First-principles data

Q: What does LDA give for B substituting for C in Si4CGe3 (P3m1) (1 in 4) (remark: doubtful: it includes the strain energy of another functional's geometry)?
A: The substitution energy is -1.40 eV.

Q: What does r²SCAN give for a neutral Sr vacancy (16-fold site) in SrPt3 (R-3m) (36-atom cell)?
A: The mean outward relaxation of the nearest neighbours around the defect is -0.044 Å and the largest displacement of a host atom is 0.244 Å.

Q: What does HSE give for a neutral phosphorus-site vacancy in barium aluminum phosphide (Ba₅Al₅P) (P6̄m2, #187) (44-atom supercell, elemental reference states) (remark: doubtful: it includes the strain energy of another functional's geometry)?
A: The energy of formation is 2.62 eV.

Q: What does HSE give for HfZrNb₃MoN₆ (Amm2, #38) (remark: doubtful: it includes the strain energy of another functional's geometry)?
A: The mixing energy relative to Hf₂Nb₃MoN₆ and Zr₂Nb₃MoN₆ in the Amm2 structure is 1.632 meV atom⁻¹.